First-principles data

Within DFT-PBEsol, SbFeSe₃ (space group R3) is found to have a theoretical band gap of 0.00 eV. Within PET-MAD-S 1.6 (machine-learned potential), Mo₂NbCN₂ (space group Pm) (biaxial ε_∥ = -3.6%, (001) plane) is found to have a strain energy of 43.20 meV atom⁻¹ and an average of the two in-plane principal stresses (tension taken as positive) of -17.34 GPa.